First-principles data

Within r²SCAN+rVV10, a free-standing (001) film of 6 cation layers cut from polar orthorhombic (Pca21) ZrO2 (polar axis c, 1×2 cell, with 2 × (OH⁻ added on the positive face and H⁺ added on the negative face), doped with 1 Zn for Zr and 1 O vacancy per 53 Å² cell, dopants in the outermost cation layer at the polarization's negative face) (remark: this method missed its lab check; the doped film is only metastable with the dopants in the middle; includes a rearrangement of a face with the dopants in the middle) is found to have a zinc segregation energy relative to the mid-slab position, negative values favorable of -0.918 eV per Zn.